r²SCAN gives Au₁₂In₃Sn in Pmm2 a states at Fermi level with spin-orbit coupling of 0.30 per eV per atom.

r²SCAN gives Y₆BiAs₃S₂ in C2/m a states at Fermi level with spin-orbit coupling of 0.28 per eV per atom.

r2SCAN+rVV10 predicts that USnS₄ in C2/m has a states at Fermi level with spin-orbit coupling of 0.36 per eV per atom.

r²SCAN predicts that Mg₈Pt₂Ge in C2/m has a states at Fermi level with spin-orbit coupling of 0.31 per eV per atom.